Simulation summary

La2PbS4 (space group I-42d)
functional: DFT (r2SCAN)
ΔHf: -1.97 eV atom⁻¹

Rh2NaB2 (space group Fddd)
functional: DFT (r2SCAN)
ΔHf: -0.35 eV atom⁻¹

La2FeAlO6 (space group R-3)
functional: DFT (r2SCAN)
ΔHf: -3.18 eV atom⁻¹

Au2La3RbO6 (space group R-3m)
functional: hybrid DFT (HSE06)
ΔHf: -2.38 eV atom⁻¹

RbAuC2N2 (space group R-3m)
functional: DFT (r2SCAN)
ΔHf: -0.12 eV atom⁻¹

Rb2TcOF4 (space group Cmc21)
functional: DFT (r2SCAN)
ΔHf: -2.53 eV atom⁻¹

Ir2RhMn (space group P4/mmm)
functional: DFT (PBE)
ΔHf: -0.16 eV atom⁻¹

VAgTl2S4 (space group Fddd)
functional: r2SCAN+rVV10
ΔHf: -0.65 eV atom⁻¹